Simulation summary

With r2SCAN, we obtain for the Pt_{In} defect in ordered In0.125Al0.875N (space group #8) (alloy with an ordered atomic arrangement) a distance between Pt and its nearest neighbor N in the -1 charge state of 2.06 Å, a Pt displacement from the ideal lattice site, charge state -1 of 0.34 Å, a distance between Pt and its nearest neighbor N in the -2 charge state of 2.06 Å, a Pt displacement from the ideal lattice site, charge state -2 of 0.52 Å, a distance between Pt and its nearest neighbor N in the -3 charge state of 2.08 Å and a Pt displacement from the ideal lattice site, charge state -3 of 0.58 Å.